First-principles data

Within transition-state theory on HSE06-D3(BJ)//r2SCAN+rVV10 with a CCSD(T) cluster correction, the reaction O-TiBr3* + H2O → O-TiBr2(OH)* + HBr (co-reactant's ligand exchange; following O-H* + TiBr4 → O-TiBr3* + HBr; the grafted Ti is bonded to one O of the surface) on (101) surface of α-cristobalite SiO2 with 4.9 Q³ silanols per nm² (slab area 1.63 nm² per cell) (remark: r2SCAN+rVV10 missed its lab check on barriers) is found to have a log10 of the rate of crossing the barrier in s⁻¹ (from the gas at 1 Torr, per free site, 200 °C) of -0.2, a log10 of the rate of crossing the barrier in s⁻¹ (from the gas at 1 Torr, per free site, 300 °C) of -0.1, a log10 of the rate of crossing the barrier in s⁻¹ (from the gas at 1 Torr, per free site, 400 °C) of 0.0, a log10 of the rate constant of crossing the barrier in s⁻¹ (from the adsorbed state, 100 °C) of -1.0, a log10 of the rate constant of crossing the barrier in s⁻¹ (from the adsorbed state, 200 °C) of 1.7 and a log10 of the rate constant of crossing the barrier in s⁻¹ (from the adsorbed state, 300 °C) of 3.5.